Task: estimate the r2SCAN on r2SCAN+rVV10 geometries result for a surface Cu atom (bonded to 8 Cu, and to 2 C of the adsorbate; 0.1 Å above the adsorbate-free surface's top heavy atom; one of 2 alike) beside intact adsorbed pyridine on Cu(100) (clean surface) (adsorbate coverage of 0.99 per nm²).
Answer: Bader charge of Cu (ground state) 0.12 e and Bader charge of Cu (with the core hole, counting its charge) 0.59 e